DFT results

compound & symmetry & system & method & remark & result \\
\hline
ordered Si0.75Ge0.25C & - & two-dimensional crystal & revTPSS & - & theoretical bandgap energy 2.49 eV \\
trigonal ordered Ga0.5Al0.5Sb0.75As0.25 & P3m1 & - & DFT-PBE & doubtful: it includes the strain energy of another functional's geometry & energy of mixing ΔE_mix (reference states: GaAlSb2 and GaAlAs2, both in space group P3m1) 17.80 meV per atom \\
tetragonal AgCuIn4 & I422 & - & DFT-PBEsol & - & lattice parameter a 6.773 Å; lattice parameter c 5.347 Å \\
LuIn3 & Pm-3m & (111) surface, 5.2 Å film & PET-OMAD-S (machine-learned potential) & - & surface energy per unit area 0.72 J/m2 \\